formula; symmetry; theory; remark; E_form [eV/atom]; experiment
MnCoPt2Ni4; Pmm2; PBE; -; -0.13; -
BaPbF6 (barium hexafluoroplumbate); #166; PBEsol; -; -2.71; -
SiGe7; #156; PET-OMAD-S (machine-learned potential); -; 0.01; -
Ga2NP; P3m1; PET-OMat-S (machine-learned potential); doubtful: it includes the strain energy of another functional's geometry; 0.04; -
LaCd4; I4/mmm; PBEsol; -; -0.26; -
CSi3; #42; PET-MAD-S 1.6 (machine-learned potential); -; 0.24; -
YSc4BN6; #99; MACE-MPA-0 (machine-learned potential); -; -1.30; -
In2GaAlSe6; #187; TPSS; -; -0.51; -
cubic vanadium carbide; -; LDA; -; -0.52; formation enthalpy = -100.9 kJ/mol, or -0.5229 eV/atom (298 K)
SiGa; #119; SCAN; doubtful: it includes the strain energy of another functional's geometry; 0.39; -
NbW3S4Se4; #6; LDA; -; -0.89; -
orthorhombic BaCl2; Pnma; PET-OMAD-S+D3(BJ) (machine-learned potential); -; -2.75; formation enthalpy = -855 kJ/mol (298 K)